{"formula": "Y5Se2S5", "sg": "C2/m", "xc": "r2SCAN meta-GGA", "color coordinate L*": 48, "a* (CIELAB colour)": 0.00, "CIE 1976 b* coordinate": -9, "CIELAB chroma": 9}
{"formula": "La2NiAu2", "sg": "C2/m", "xc": "r2SCAN meta-GGA", "DOS(EF) [per eV per atom]": 0.54}